* SrYCuS3 in Cmcm: PET-OMat-S (machine-learned potential) E_f -1.71 eV per atom
* PbSi5C6 in Pmm2: DFT-LDA hole effective mass (harmonic mean over directions) 0.693 mₑ, GH 159.7 GPa, E_Hill 380.7 GPa, Voigt-Reuss-Hill Poisson ratio ν_VRH 0.192, longitudinal wave velocity of the polycrystalline aggregate 8.979 km s⁻¹
* SrRuZnH6 in R3m: HSE06 hybrid DFT computed minimum direct energy gap 3.567 eV
* tetranickel nitride (Ni4N) in Pm-3m, -1.6% (001) biaxial strain: DFT-LDA electronic DOS in a window of about ±0.2 eV centered on the Fermi energy 1.590 states/eV per atom, spin polarization around the Fermi energy -28.67 %, max. atomic spin moment ms 0.542 μB, strain energy per atom 8.197 meV per atom, mean in-plane stress (negative in compression) -8.626 GPa
* Nb2CSb in P63/mmc, at the lattice parameters of Hf2CSb: HISS lowest ω_opt(Γ) (< 0 if imaginary) 45.44 cm^-1
* Be2Zn3CdSe2Te4 in C2, [100] axis strained uniaxially by -1%: HSE06 hybrid DFT atomic volume 25.5 Å^3/atom
* Sc5Co4Fe in P4/mmm: DFT-LDA (remark: doubtful: it includes the strain energy of another functional's geometry) E_f -0.27 eV per atom
* Ag2GaInS4 in I-4: DFT-LDA atomic volume 21.8 Å^3/atom
* BaAgInSn2 in Imm2: r²SCAN+SOC electronic DOS in a window of about ±0.2 eV centered on the Fermi energy 0.305 states/eV per atom
* In6NP4As in R3: HSE06 hybrid DFT atomic volume 24.0 Å^3/atom
* orthorhombic copper germanium selenide in Imm2: DFT (PBEsol) electronic DOS in a window of about ±0.2 eV centered on the Fermi energy 0.155 states/eV per atom, GH 27.48 GPa, E_Hill 73.03 GPa, Voigt-Reuss-Hill Poisson ratio ν_VRH 0.329, longitudinal wave velocity of the polycrystalline aggregate 4.349 km s⁻¹, transverse sound velocity vt of the polycrystalline aggregate 2.196 km s⁻¹; vs lab value: longitudinal speed of sound = 4.02 km/s (298 K, ultrasonic), transverse speed of sound = 2.41 km/s (298 K, ultrasonic)
* BaIr2Cu in R3m: DFT (PBEsol) C13 21.23 GPa, C33 135.5 GPa, C44 10.77 GPa, Voigt-Reuss-Hill Poisson ratio ν_VRH 0.327
* Ca3As2P in P-62m, [0001] axis strained uniaxially by +0.75%: DFT (PBEsol) atomic volume 24.8 Å^3/atom
* AlBAs2 in P-4m2, +1.5% (001) biaxial strain: r2SCAN meta-GGA computed minimum direct energy gap 0.808 eV
* KCdAs in P4/nmm: GW (G₀W₀@HSE06) computed bandgap 1.01 eV
* Sr3Fe2PbO9 in P-3m1: r2SCAN meta-GGA E_f -2.10 eV per atom
* Ga5Al3Sb8 in P3m1: PET-OMat-S (machine-learned potential) (remark: without LO-TO splitting) highest phonon wavenumber at q = 0 (without LO–TO splitting) 310 cm^-1
* BaTeSe2 in P4mm, +1% biaxial strain in the (001) plane: BEEF-vdW computed bandgap 0.00 eV
* Pd7Sb in Fm-3m: DFT-LDA electronic DOS in a window of about ±0.2 eV centered on the Fermi energy 1.165 states/eV per atom
* SrIrGe2 in R-3m: PET-OMAD-S (machine-learned potential) lowest ω_opt(Γ) (< 0 if imaginary) 68.97 cm^-1
* BeCuAgGeTe4 in I-4: DFT-LDA electronic DOS in a window of about ±0.2 eV centered on the Fermi energy 0.238 states/eV per atom
* Be2HgZnSe4 in P3m1: DFT (PBEsol) atomic volume 20.9 Å^3/atom
* Ti3Ag5 in Amm2: SevenNet-l3i5 (machine-learned potential) atomic volume 17.4 Å^3/atom
* GeSi3C3Sn in Pm: DFT (PBEsol) transverse sound velocity vt of the polycrystalline aggregate 4.402 km s⁻¹, elastic-constant Debye temperature TD 605.1 K